Calculated properties

crystal & system & theory & remark & result \\
\hline
Q³ α-cristobalite SiO$_{2}$(101) surface (4.9 SiOH nm⁻²) & band of the rock of CH3 bonded to N (the 3rd highest in wavenumber of 4 such; 2 modes per cell) at the reacting site after the step O-H* + SiMe2(NMe2)2 → O-SiMe(NMe2)2* + CH4, 1.6 nm² cell & r2SCAN+rVV10 & not checked against measurements; the product may have lower forms & integrated IR absorption intensity per cell, polarised along the surface normal 11 km/mol \\
AlN(0001) covered with H & neutral Y atom on Al's site, H on three top atoms in four, 1.00 nm² cell & r2SCAN+rVV10 & includes a rearrangement of the surface; charges from the smooth valence density & Bader charge of the Y atom (in the top atomic layer (a covered site)) 2.10 e; Bader charge of the Y atom (in the top atomic layer (a threefold site)) 2.12 e; Bader charge of the Y atom (in the third atomic layer) 1.97 e; Bader charge of the Y atom (in the fifth atomic layer) 1.97 e \\
pristine Mo(110) & C atom (bonded to 3 H and C; C-C 1.52 Å) of intact adsorbed Ru(EtCp)2, coverage 0.89 per nm² & RPBE ΔSCF on r2SCAN+rVV10 geometries & not checked against measurements; partly dissociated, with a bond stretched by over 18% & core-level C 1s binding-energy shift (relative to C bonded to 3 H and C in gaseous Ru(EtCp)2, after adding the adsorbate-free surface's work function) -0.84 eV \\
WS$_{2}$ & recoil event initiated on the tungsten sublattice, 2H polytype, bonded to 6 S, 150-atom cell at 0 K, at r2SCAN+rVV10's lattice, kicked about 3° off the line of one of its bonds, away from that neighbour, 42° from pointing at a bonded neighbour, 47° from the c axis, on a line that passes 1.3 Å from the S atom 3.8 Å ahead, one trajectory after a recoil of 20.6 eV & RPBE on r2SCAN geometries & not checked against measurements & trajectory's peak potential energy above that of the defect-free crystal 15.40 eV \\